DFT results

We ran revPBE on ZrHfN<sub>2</sub> [P4/mmm, no. 123] and found that its electronic DOS in a window of about ±0.2 eV centered on the Fermi energy is 0.302 states/eV per atom and its average v<sub>F</sub> is 10.35 10⁵ m/s.

When the (0001) surface of Ti<sub>3</sub>S<sub>4</sub> [P6<sub>3</sub>/m, no. 176] (6.7 Å film) is calculated with DFT-PBEsol, the electronic DOS in a window of about ±0.2 eV centered on the Fermi energy is 0.801 states/eV per atom.

We ran DFT (LDA) on ZnAuGe<sub>2</sub> [Pmn2<sub>1</sub>, no. 31] and found that its electronic DOS in a window of about ±0.2 eV centered on the Fermi energy is 0.405 states/eV per atom.

When HfVSi<sub>4</sub> [Amm2, no. 38] is calculated with DFT-r2SCAN, the electronic DOS in a window of about ±0.2 eV centered on the Fermi energy is 0.532 states/eV per atom.

When the (11-20) surface of NiPt [R-3m, no. 166] (8.0 Å film) is calculated with DFT-PBEsol, the electronic DOS in a window of about ±0.2 eV centered on the Fermi energy is 1.685 states/eV per atom, the spin polarization near the Fermi level is -57.66 % and the largest atomic spin magnetic moment is 0.896 μ_B.

When a (100) film of Cu3Si (about 7 Å thick, with Ag for the outermost Cu) is calculated with DFT-PBE, the electronic DOS in a window of about ±0.2 eV centered on the Fermi energy is 0.357 states/eV per atom.

When the (110) surface of TiNbRu<sub>2</sub> [Fm-3m, no. 225] (6.6 Å film) is calculated with DFT-PBEsol, the electronic DOS in a window of about ±0.2 eV centered on the Fermi energy is 0.690 states/eV per atom.

We ran DFT-PBEsol on the (100) surface of CuAl6 [C2/m] (11.2 Å film) and found that its electronic DOS in a window of about ±0.2 eV centered on the Fermi energy is 0.399 states/eV per atom.